DFT results

CoSi$_{2}$ (cobalt disilicide) [Fm-3m], solute Hf atoms, chemical potentials bounded by the elemental phases or spontaneous vacancy formation, competing compounds not considered by optB86b-vdW on r2SCAN geometries (remark: the same calculation in r2SCAN missed its lab check; this route is in doubt) → Q (V_Co mechanism, equilibrium, Co-rich, from the most stable site) 6.86 eV, activation energy for Co-vacancy-mediated diffusion at equilibrium under Si-rich conditions, referenced to the most stable site 3.51 eV